Calculated properties

| compound | space group | theory | calculated least direct gap [eV] | calculated band gap with spin-orbit coupling [eV] |
|---|---|---|---|---|
| Sr3Ge2As4 | #14 | HSE06 | 1.41 | 1.34 |